When Ti3NbGa2N2 (P3m1) is calculated with HSE06, the density of states within about 0.2 eV of the Fermi energy is 0.351 states/eV per atom.

We ran r2SCAN on Al6N5As (P31m) and found that its theoretical lowest direct band-gap energy E_dir is 3.480 eV.

When orthorhombic Pb2PtCaO6 (Cmmm) is calculated with r2SCAN, the lowest zone-center optical phonon frequency (negative if imaginary) is 72.02 cm-1.

We ran LDA on cubic SnOsNbLi (F-43m) (remark: doubtful: the gap is so narrow that the bands may be inverted) and found that its hole conductivity effective mass (directional harmonic mean) is 0.478 m_0.

When monoclinic Hg4PbTe3Se2 (C2/m) is calculated with r2SCAN+SOC, the density of states within about 0.2 eV of the Fermi energy is 0.354 states/eV per atom.

We ran PBEsol on hexagonal Ti2ZrN3 (P-6m2) and found that its lowest zone-center optical phonon frequency (negative if imaginary) is 85.72 cm-1.

We ran MACE-MPA-0 (machine-learned potential) on tetragonal SnAg2ZnTe4 (I-42m) and found that its volume per atom is 33.2 A^3/atom.

We ran r2SCAN on YZrPb (P4/nmm) and found that its E_form is -0.59 eV atom⁻¹.